| Compound | Space group | System | Theory | Remark | Result |
|---|---|---|---|---|---|
| LaCN2F(110) | P2_1/m, no. 11 | slab thickness = 6.3 Å | DFT-r2SCAN | doubtful: the cells may differ in a second way, such as a distortion that only some of them made, so their differences needn't come from the stated change | ionisation energy 5.6 eV |
| Rb5CuSb2 | R-3m, no. 166 | - | AM05 | - | electron effective mass m* 0.17 m_e |